Mg3Ga (P-6m2), (11-20) slab, 9.5 Å film | PBEsol | work function 3.52 eV
TiTaCN (R3m), (11-20) surface, 6.1 Å film | BEEF-vdW | work function 4.05 eV
BaLa2Zn3 (P4/mmm), (101) slab, 14.3 Å film | r²SCAN | work function 2.73 eV
LaYPt2 (Amm2), (110) slab, 10.2 Å film | WC | work function 3.14 eV
PtIn2, (101)-oriented slab, about 11 Å thick, with Ga for the outermost In | rev-vdW-DF2 | work function 4.54 eV
Nb5SiAs2 (I4/mcm), (100) surface, 10.0 Å film | r²SCAN | work function 4.13 eV
IrCo2Ga (F-43m), (110) slab, 6.2 Å film | r²SCAN | work function 4.86 eV
ordered Hf0.5Zr0.25Ti0.25N (R-3m), (11-20) slab, 6.3 Å film | rev-vdW-DF2 | work function 3.45 eV